Simulation summary

| compound | system | method | remark | result |
|---|---|---|---|---|
| O penetration into Al₃Sc(111) (Al/Sc termination) | O coverage 4.6 nm⁻² (4 per cell), least strongly bound atom, lowest-energy adsorption site → lowest-energy subsurface site (depth ≤ 2.15 Å), others stay on the surface | RPBE + harmonic transition-state theory on rescaled rev-vdW-DF2 geometries and vibrations | not checked against measurements | log₁₀ k (T = 200 °C, k in s⁻¹) 3.5; log₁₀ k (T = 300 °C, k in s⁻¹) 5.1; log₁₀ k (T = 400 °C, k in s⁻¹) 6.3 |
| inward diffusion of H at the Cu(100) surface | 1.7 H atoms/nm², from its most stable site up to 2.15 Å deep to that 2.15 to 4.3 Å deep, no tunneling | BEEF-vdW + harmonic transition-state theory on rescaled rev-vdW-DF2 geometries and vibrations | - | log₁₀ k (T = 200 °C, k in s⁻¹) 10.2; log₁₀ k (T = 300 °C, k in s⁻¹) 10.7; log₁₀ k (T = 400 °C, k in s⁻¹) 11.0 |
| outward diffusion of B at the Mo(110) surface | 1.8 B atoms/nm², from its most stable site up to 2.15 Å deep to that on the surface | RPBE + harmonic transition-state theory on rescaled rev-vdW-DF2 geometries and vibrations | not checked against measurements | log₁₀ k (T = 200 °C, k in s⁻¹) 8.8; log₁₀ k (T = 300 °C, k in s⁻¹) 9.6; log₁₀ k (T = 400 °C, k in s⁻¹) 10.1 |
| outward diffusion of H at the Si-terminated NiSi2(111) surface | the most weakly bound atom of an adsorbed layer of 9.8 H atoms/nm² (5 per cell), with the others left on the surface, from its most stable site up to 2.58 Å deep to that on the surface, no tunneling | RPBE + harmonic transition-state theory on rescaled rev-vdW-DF2 geometries and vibrations | not checked against measurements | log₁₀ k (T = 200 °C, k in s⁻¹) 9.7; log₁₀ k (T = 300 °C, k in s⁻¹) 10.3; log₁₀ k (T = 400 °C, k in s⁻¹) 10.7 |
| vitreous Hf₂Si₂O₅N₂ | reaction Si-N + NH3 → Si-NH2 + H-N of one molecule with one Si-N bond, cleavage of one typical 1.7 Å bond between the attacked Si (bonded to 2 O, 2 N) and N (bonded to 3 Si, at 122° and 123° to the cleaved bond) | transition-state theory on r²SCAN+rVV10 | not checked against measurements; a learned potential made the glass; other bonds change too; may be several orders of magnitude too high; the search is unsure in glasses with a metal; includes the molecule's move from another atom, where it may react more easily; rough, as the saddle's unstable mode wasn't resolved; the attacked bond doesn't fully break; a higher saddle may lie on the way; no tunnelling or back reaction | log₁₀ of the elementary-step rate constant in s⁻¹ once the molecule has reached the bond, at 25 °C -48.0 |
| silicon-rich hydrogenated amorphous silicon nitride (SiN:H) with 13% H (modelled as Si52N56H16) | reaction Si-N + NH3 → Si-NH2 + H-N of one molecule with one Si-N bond, at one 1.75 Å bond picked for a low transition state, with the attacked Si bonded to 3 N and 1 Si, and the leaving N to 1 H and 2 Si at angles of 109° and 123° to the bond | transition-state theory on r²SCAN+rVV10 | not checked against measurements; the glass is a bond-switching model; may be several orders of magnitude too high; the attacked bond doesn't fully break; no tunnelling or back reaction | log₁₀ of the elementary-step rate constant in s⁻¹ once the molecule has reached the bond, at 25 °C -5.3; log10(r/s⁻¹) for the per-bond rate r at 25 °C and an equilibrium gas pressure of 1 bar -5.3 |
| fluorinated silicate glass (SiOF) containing 7 at.% F (Si₃₆F₈O₆₈ cell) | reaction Si-F + H2 → Si-H + HF of one molecule with one Si-F bond, for one typical Si–F bond of length 1.59 Å, with Si bound to 1 F and 3 O and the departing F bound to 1 Si | transition-state theory on r²SCAN+rVV10 | not checked against measurements; the glass is a bond-switching model; may be several orders of magnitude too high; no tunnelling or back reaction | log₁₀ of the elementary-step rate constant in s⁻¹ once the molecule has reached the bond, at 25 °C -35.3; log10(r/s⁻¹) for the per-bond rate r at 25 °C and an equilibrium gas pressure of 1 bar -37.6 |
| amorphous MgSiO3 | reaction Si-O + HF → Si-F + H-O of one molecule with one Si-O bond, at one 1.61 Å bond picked as typical, with the attacked Si bonded to 4 O, and the leaving O to 2 Si and 1 Mg at angles of 126° and 130° to the bond | transition-state theory on r²SCAN+rVV10 | not checked against measurements; a learned potential made the glass; other bonds change too; may be several orders of magnitude too high; the search is unsure in glasses with a metal; includes the molecule's move from another atom, where it may react more easily; the attacked bond doesn't fully break; a higher saddle may lie on the way; no tunnelling or back reaction | log₁₀ of the elementary-step rate constant in s⁻¹ once the molecule has reached the bond, at 25 °C -12.6 |
| gas-phase reaction SiH3Br → SiHBr + H2 | - | transition-state theory on PBE0-D3(BJ) with Lindemann falloff | the same calculation in ωB97M-V missed its lab check on main-group rates | lg(k/s⁻¹) at 300 °C in 100 Pa of N₂ -9.7 |
| gas-phase reaction BHBr2 → BBr + HBr | - | transition-state theory on ωB97M(2)//ωB97M-V with Lindemann falloff | the same calculation in ωB97M-V missed its lab check on main-group rates; the saddle lies below the separated products | lg(k/s⁻¹) at 300 °C in 100 Pa of N₂ -19.4 |
| vitreous HfSiO₄ | reaction Si-O + H2O → Si-OH + H-O of one molecule with one Si-O bond, scission of a representative 1.62 Å bond, with 4 O around the attacked silicon and 2 Si subtending 140° at the leaving oxygen | transition-state theory on r²SCAN+rVV10 | not checked against measurements; a learned potential made the glass; other bonds change too; the search is unsure in glasses with a metal; the highest of 2 saddles; includes the molecule's move from another atom, where it may react more easily; rough, as the saddle's unstable mode wasn't resolved; no tunnelling or back reaction | log₁₀ of the elementary-step rate constant in s⁻¹ once the molecule has reached the bond, at 400 °C -8.4; log₁₀ of the elementary-step rate constant in s⁻¹ once the molecule has reached the bond, at 900 °C 0.3 |
| gas-phase reaction AlH(CH3)F → Al(CH3) + HF | - | transition-state theory on ωB97M-V//PBE0-D3(BJ) with Lindemann falloff | this method missed its lab check on main-group rates | lg(k/s⁻¹) at 300 °C in 100 Pa of N₂ -16.4 |
| gas-phase reaction Pt(MeCp)(CH3)3 → Pt(CH3)2 + cyclo[C(CH3)CH(CH3)CHCHCH] | - | transition-state theory on CCSD(T)//PBE0-D3(BJ) with Lindemann falloff | the same calculation in ωB97M-V missed its lab check on main-group rates | lg(k/s⁻¹) at 300 °C in 100 Pa of N₂ -4.4 |
| the gas-phase reaction Si3H8 → SiH3SiSiH3 + H2 | - | transition-state theory on r²SCAN-D4//PBE0-D3(BJ) with Lindemann falloff | the same calculation in ωB97M-V missed its lab check on main-group rates; the saddle lies below the separated products | lg(k/s⁻¹) at 300 °C in 100 Pa of N₂ -4.4 |
| a-SiO₂ (1 OH per 6 Si, Si₃₆O₇₅H₆ supercell) | reaction Si-O + NH3 → Si-NH2 + H-O of one molecule with one Si-O bond, scission of a representative 1.61 Å bond, with 4 O around the attacked silicon and 2 Si subtending 134° at the leaving oxygen | transition-state theory on r²SCAN+rVV10 | not checked against measurements; the glass is a bond-switching model; may be several orders of magnitude too high; rough, as the saddle's unstable mode wasn't resolved; no tunnelling or back reaction | log₁₀ of the elementary-step rate constant in s⁻¹ once the molecule has reached the bond, at 25 °C -26.7; log10(r/s⁻¹) for the per-bond rate r at 25 °C and an equilibrium gas pressure of 1 bar -27.6 |
| gas-phase reaction SiF2(CH3)2 → SiF(CH2)(CH3) + HF | - | transition-state theory on ωB97M(2)//PBE0-D3(BJ) with Lindemann falloff | the same calculation in ωB97M-V missed its lab check on main-group rates; the saddle lies below the separated products | lg(k/s⁻¹) at 300 °C in 100 Pa of N₂ -19.8 |